Calculated properties

With G0W0 with spin-orbit coupling, we obtain for Ga<sub>4</sub>GeSb<sub>2</sub>Te (space group I-4) a computed band gap of 0.68 eV. Experimentally, CsDyZnTe3 (Cmcm) has a band gap of 2.12 eV (approximate value). With r²SCAN, we obtain for CsDyZnTe<sub>3</sub> (space group Cmcm) (remark: 4f levels left out) a computed band gap of 1.77 eV.